Simulation summary

formula, case, method, remark, result
alpha-Ge, "(Si_Ge + Sb_Ge) complex, at the measured lattice, charge +1, atom: Ge with 3 Ge at 2.44 to 2.45 Å and 1 Sb at 2.63 Å, 2.6 Å from the defect", DFT-r2SCAN, -, ground-state partial charge on germanium from Bader analysis 0.00 e; Δq_Bader(Ge) relative to the pristine bulk 0.00 e
amorphous HfO₂ with 6.7 OH groups/nm², "Ge atom (in Cl3Ge; bonded to 3 Cl, and to O of the surface) of reacted GeCl4 (split into Cl3Ge (on O) and Cl (on Hf)), areal coverage of 0.84 per square nanometer", r²SCAN on r²SCAN+rVV10 geometries, "one small patch, and a learned potential made the glass; other products may be lower", "Bader effective charge of germanium in the ground state 2.07 e; final-state Bader charge of Ge, including the core-hole charge 2.16 e; Bader electrons gained by the adsorbate upon core-hole creation (overestimates the charge transfer) 0.25"